{"compound": "TiGeTe", "space_group": "P4/nmm", "method": "optB86b-vdW", "enthalpy of formation [eV per atom]": -0.60}
{"compound": "MgSnP2", "space_group": "I-42d, #122", "method": "r²SCAN+rVV10", "enthalpy of formation [eV per atom]": -0.41}
{"compound": "zinc orthophosphate (Zn3(PO4)2)", "space_group": "R-3m, #166", "method": "GGA-PBEsol", "enthalpy of formation [eV per atom]": -1.88, "experiment": "Zn3(PO4)2 (phase not stated): formation enthalpy -2892 kJ/mol (298 K)"}
{"compound": "ScNb4MoB12", "space_group": "P6/mmm, #191", "method": "r²SCAN", "enthalpy of formation [eV per atom]": -0.73}